First-principles data

According to HSE06 ΔSCF on r2SCAN+rVV10 geometries, an N atom (in a molecule with no bond to the surface; bonded to 2 C; accepting an H bond from O) of intact adsorbed imidazole on α-cristobalite SiO2(101) with 4.9 single silanols per nm² (coverage 0.61 per nm²) (remark: its lab check passed, but had no case like this) has a N 1s core-electron binding energy (CEBE) from the adsorbate-free substrate's vacuum level on a scale anchored to one measured line of 404.63 eV.

According to HSE06-D3(BJ)//r2SCAN+rVV10, the reaction N-[C4H8O]* + HfI4 → N-HfI3* + [C4H8O]I* at a full inhibitor layer of butanal (bound by butanal → C4H8O*; 0.9 per nm²) on NH2/NH-terminated amorphous Si3N4 (4.3 NH2/nm², 4.3 NH/nm²) (1.16 nm² supercell) (remark: not checked against measurements; its edge-sharing tetrahedra may be unusually reactive; one patch of a glass that a learned potential made; the slab has a lower form) has a reaction energy to the adsorbed products, relative to the separated reactants of -2.08 eV.